Simulation summary

LDA gives ordered In$_{0.75}$Ga$_{0.25}$S (R3m) an average electron effective mass of 0.13 m_e.

r²SCAN gives Cd2HgO3 (R-3m) an average volume per atom of 15.1 Å^3/atom.

GGA-PBEsol predicts that Rb2InSbI6 (R3) (at 1 GPa) has an average volume per atom of 42.1 Å^3/atom.

GGA-PBEsol gives MoFeLaC$_2$ (I$\bar{4}$m2) an average volume per atom of 13.4 Å^3/atom.

TPSS predicts that rock-salt ZnO (Fm-3m) (+0.5% uniaxial strain along [001]) has an E$_{strain}$ of 0.049 meV/atom and a σ (uniaxial, tension positive) of 0.807 GPa.

r²SCAN predicts that B4 MgSe (biaxially strained by +2% in the (0001) plane, cell otherwise fixed) has a low-frequency dielectric constant of 7.1.

LDA (VWN) gives Sr2Sc2O5 (P4/mmm) a calculated direct band gap of 1.964 eV.

GGA-PBEsol predicts that BeBaSbH (P3m1) has a harmonic mean of the directional hole effective masses of 0.719 m_e, a G$_H$ of 39.33 GPa, an E$_{Hill}$ of 93.67 GPa, an elastic stiffness constant C$_{11}$ of 115.7 GPa and an elastic stiffness constant C$_{12}$ of 20.25 GPa.